First-principles data

crystal  symmetry  system  method  remark  result
Ru4FeIr4  I4/mmm  (100) surface, 8.0 Å film  HSE06  -  calculated electronic band gap 0.00 eV
Cu3N  No. 221  Ir substitutional on Cu (IrCu), on 1 of 24 sublattice sites  PET-OMat-S (machine-learned potential)  -  energy of substitution 1.60 eV
TiNb2Mo6  P-1  -  PBEsol  -  density of states N(E) averaged over approximately EF ± 0.2 eV 0.645 states/eV per atom; Hill shear modulus 92.46 GPa; polycrystalline Young's modulus (Hill) 245.5 GPa; Poisson's ratio (Voigt–Reuss–Hill average) 0.328; longitudinal wave velocity of the polycrystalline aggregate 6.167 km s⁻¹; polycrystalline transverse sound velocity 3.121 km s⁻¹
Ir3Rh  No. 139  (100)-oriented surface, d_slab = 5.7 Å  r²SCAN  doubtful  density of states N(E) averaged over approximately EF ± 0.2 eV 1.291 states/eV per atom
IrCo2Al  No. 123  (110)-oriented surface, d_slab = 7.4 Å  HSE06  -  calculated electronic band gap 0.00 eV
Sr2IrGe  No. 38  (110)-oriented surface, d_slab = 9.5 Å  vdW-DF2  -  density of states N(E) averaged over approximately EF ± 0.2 eV 0.592 states/eV per atom
Ba2MnO4  No. 139  -  r²SCAN  not the ground state  density of states N(E) averaged over approximately EF ± 0.4 eV 0.287 states/eV per atom; spin polarization near the Fermi level 34.62 %; highest spin magnetic moment among all atomic sites 2.631 Bohr magnetons
Ru3Co5  No. 25  -  MACE-MPA-0 (machine-learned potential)  -  Hill shear modulus 111.5 GPa; polycrystalline Young's modulus (Hill) 288.3 GPa; frequency of the highest optical mode at Γ in the computed cell 237.8 cm-1; Poisson's ratio (Voigt–Reuss–Hill average) 0.293; longitudinal wave velocity of the polycrystalline aggregate 6.102 km s⁻¹; polycrystalline transverse sound velocity 3.299 km s⁻¹
SrMoN3  P1  Ge substituting for N (site 4 of 6), 1 in 18  r²SCAN+D3(BJ)-ATM  -  energy of substitution 4.69 eV
InGa4AlSb6  P2  neutral Ga vacancy (site 1 of 2), 24-atom cell  LDA  -  calculated energy gap between occupied and unoccupied states 0.000 eV
La6As2SbP3  C2/m  -  MACE-MPA-0 (machine-learned potential)  -  Debye temperature (elastic) 290.2 K
Zr3Rh2PdAl3  No. 189  -  SevenNet-l3i5 (machine-learned potential)  -  heat of formation -0.84 eV atom⁻¹